Calculated properties

With harmonic transition-state theory on optB88-vdW//rev-vdW-DF2, we obtain for splitting of chemisorbed SiH2N(CH3)2 into adsorbed SiHN(CH3)2 and a hydrogen adatom on Si-terminated Mo5Si3(110) (remark: the same calculation in rev-vdW-DF2 missed its lab check on barriers; the barrier may be too low, as DFT didn't follow the whole path) a log10 k_fwd (s⁻¹) at 200 °C of 5.7, a log10 k_fwd (s⁻¹) at 300 °C of 7.0, a log10 k_fwd (s⁻¹) at 400 °C of 7.9 and a lg(k_rev/s⁻¹) at 300 °C, site-normalised, unit coverages of 5.8.
With harmonic transition-state theory on optB88-vdW//rev-vdW-DF2, we obtain for the conversion of Rh(CH3CH(CH2)CH3)(CO)2 + H to Rh(CO)2 + CH3CH(CH3)CH3 (all species adsorbed) on the Al/Rh termination of RhAl(110) (remark: the same calculation in rev-vdW-DF2 missed its lab check on barriers) a log10 of the forward reaction rate per site in s⁻¹ at unit coverages and 200 °C of 5.7, a log10 of the forward reaction rate per site in s⁻¹ at unit coverages and 300 °C of 7.0, a log10 of the forward reaction rate per site in s⁻¹ at unit coverages and 400 °C of 7.9 and a lg(k_rev/s⁻¹) at 300 °C, site-normalised, unit coverages of 0.4.